Simulation summary

PBEsol+SOC run on PdFeSc₄ (P4/mmm, #123), on the lattice of Sc4FeCo finished: D(E) averaged from about 0.2 eV below to about 0.2 eV above E_F = 0.876 states/eV per atom
r2SCAN run on InGa4N3Bi2 (R3m) finished: D(E) averaged from about 0.2 eV below to about 0.2 eV above E_F = 0.269 states/eV per atom
WC run on Pd₃S (Cmcm, #63), +2% biaxial strain in the (010) plane finished: D(E) averaged from about 0.2 eV below to about 0.2 eV above E_F = 0.431 states/eV per atom
LDA run on rock-salt cadmium telluride, +1.6% uniaxial strain along [001], other dimensions held finished: D(E) averaged from about 0.2 eV below to about 0.2 eV above E_F = 0.515 states/eV per atom, mean magnitude of the group velocity on the Fermi surface = 5.603 10⁵ m/s
PBEsol run on Pt₂PdSb₂ (R-3m, #166), +2% uniaxial strain along [11-20], other dimensions held finished: D(E) averaged from about 0.2 eV below to about 0.2 eV above E_F = 0.376 states/eV per atom, E_strain = 4.274 meV atom⁻¹, tension-positive uniaxial stress = 3.410 GPa
SCAN+rVV10 run on NbBaP₂ (R-3m, #166) finished: D(E) averaged from about 0.2 eV below to about 0.2 eV above E_F = 0.592 states/eV per atom, mean magnitude of the group velocity on the Fermi surface = 3.813 10⁵ m/s
BEEF-vdW run on Pt₃IrW₄ (Fmm2, #42), -0.8% uniaxial strain along [010] finished: D(E) averaged from about 0.2 eV below to about 0.2 eV above E_F = 0.563 states/eV per atom
TM run on NiMnZr₈ (C2/m, #12), +1.5% uniaxial strain along [010] finished: D(E) averaged from about 0.2 eV below to about 0.2 eV above E_F = 1.235 states/eV per atom
BEEF-vdW run on Mo₂VSe₆ (P-31m, #162) finished: D(E) averaged from about 0.2 eV below to about 0.2 eV above E_F = 0.349 states/eV per atom
BEEF-vdW run on Ga4NAs3 (Pmm2) finished: D(E) averaged from about 0.2 eV below to about 0.2 eV above E_F = 0.032 states/eV per atom
PBEsol run on Cu₂BaP₂ (P4/nmm, #129), -1.5% biaxial strain in the (001) plane finished: D(E) averaged from about 0.2 eV below to about 0.2 eV above E_F = 0.366 states/eV per atom, ⟨σ_∥⟩ (tension positive) = -2.261 GPa
PBEsol run on cobalt metastannate (CoSnO₃) (R-3, #148), -3% uniaxial strain along [0001], other dimensions held finished: D(E) averaged from about 0.2 eV below to about 0.2 eV above E_F = 0.708 states/eV per atom, spin polarisation near the Fermi level = -99.37 %, maximum spin magnetic moment on a single atom = 2.563 Bohr magnetons, E_strain = 7.119 meV atom⁻¹, tension-positive uniaxial stress = -6.659 GPa
PBEsol run on NbHf₂CrN₄ (C2/m, #12) finished: D(E) averaged from about 0.2 eV below to about 0.2 eV above E_F = 0.468 states/eV per atom, spin polarisation near the Fermi level = 23.95 %, maximum spin magnetic moment on a single atom = 2.070 Bohr magnetons
MVS run on PbZn₂As₃ (Cm, #8) finished: D(E) averaged from about 0.2 eV below to about 0.2 eV above E_F = 0.400 states/eV per atom
HSE12s+SOC run on AuLa (P6₃/mmc, #194) finished: D(E) averaged from about 0.2 eV below to about 0.2 eV above E_F = 0.759 states/eV per atom, mean magnitude of the group velocity on the Fermi surface = 2.530 10⁵ m/s
PBEsol+SOC run on MoZr₂Si₂ (P4/mbm, #127), +5.4% shear strain between [110] and [001] finished: D(E) averaged from about 0.2 eV below to about 0.2 eV above E_F = 0.373 states/eV per atom
r2SCAN run on CaLaPd2As2 (P-3m1) finished: D(E) averaged from about 0.2 eV below to about 0.2 eV above E_F = 0.249 states/eV per atom
LDA run on Au₃Pd₃Mn₂ (Pmmm, #47) finished: D(E) averaged from about 0.2 eV below to about 0.2 eV above E_F = 0.208 states/eV per atom, spin polarisation near the Fermi level = 60.57 %, maximum spin magnetic moment on a single atom = 3.872 Bohr magnetons
PBEsol run on TlPd₂Pt (P4/mmm, #123), +1.6% biaxial strain in the (001) plane, other dimensions held finished: D(E) averaged from about 0.2 eV below to about 0.2 eV above E_F = 0.892 states/eV per atom, mean magnitude of the group velocity on the Fermi surface = 3.268 10⁵ m/s, E_strain = 7.923 meV atom⁻¹, ⟨σ_∥⟩ (tension positive) = 5.486 GPa
r2SCAN+SOC run on ThSi2-type yttrium disilicide finished: D(E) averaged from about 0.2 eV below to about 0.2 eV above E_F = 0.402 states/eV per atom
SG4 run on Ni₂Ca₂O₅ (P4/mmm, #123), +1.2% biaxial strain in the (110) plane finished: D(E) averaged from about 0.2 eV below to about 0.2 eV above E_F = 0.628 states/eV per atom, E_strain = 2.334 meV atom⁻¹, ⟨σ_∥⟩ (tension positive) = 3.159 GPa
optB88-vdW run on La₄O₃ (I4/mmm, #139), -0.5% biaxial strain in the (001) plane finished: D(E) averaged from about 0.2 eV below to about 0.2 eV above E_F = 0.691 states/eV per atom
r2SCAN run on TlSc₂Se (R3m, #160) finished: D(E) averaged from about 0.2 eV below to about 0.2 eV above E_F = 0.628 states/eV per atom, mean magnitude of the group velocity on the Fermi surface = 3.527 10⁵ m/s
PBEsol run on ScPTe (P4/nmm, #129) finished: D(E) averaged from about 0.2 eV below to about 0.2 eV above E_F = 0.406 states/eV per atom